Computed values

LaCoSeO6 in P312 / r2SCAN and r2SCAN+U / refractive indices for light polarised (across c): 2.247 / refractive indices for light polarised (along c): 2.030
Ga3O3(PO4) in R3m, rhombohedral / r²SCAN / refractive indices for light polarised (across c): 1.786 / refractive indices for light polarised (along c): 1.801